{"formula": "PtSn2", "sg": "I4/mmm", "xc": "PBE+D3(BJ)", "formation energy per atom [eV atom⁻¹]": -0.27}
{"formula": "silver tin nitride AgSnN", "sg": "P6₃mc, hexagonal", "xc": "DFT-r2SCAN", "formation energy per atom [eV atom⁻¹]": 0.38}
{"formula": "hafnium zirconium titanium nitride HfZr₂Ti₃N₆", "sg": "P3m1, trigonal", "xc": "DFT (LDA)", "remark": "doubtful: it includes the strain energy of another functional's geometry", "formation energy per atom [eV atom⁻¹]": -2.13}
{"formula": "ordered In₀.₅Ga₀.₅Se₀.₅Te₀.₅", "sg": "P6̄m2, hexagonal", "xc": "PET-OMat-S+D3(BJ) (machine-learned potential)", "formation energy per atom [eV atom⁻¹]": -0.40}
{"formula": "Pd-Cu-In compound PdCuIn", "sg": "P3m1, trigonal", "xc": "DFT-PBE", "formation energy per atom [eV atom⁻¹]": -0.26}
{"formula": "chromium tetraboride (CrB₄)", "sg": "Immm, orthorhombic", "xc": "revTPSS", "remark": "doubtful: it includes the strain energy of another functional's geometry", "formation energy per atom [eV atom⁻¹]": -0.33}
{"formula": "TaSi₃C₂Ge₂", "sg": "Cm, monoclinic", "xc": "DFT-PBEsol", "remark": "doubtful: it includes the strain energy of another functional's geometry", "formation energy per atom [eV atom⁻¹]": 0.08}
{"formula": "AgCoSi₂As₂", "sg": "R3m, rhombohedral", "xc": "DFT-PBEsol", "formation energy per atom [eV atom⁻¹]": 0.05}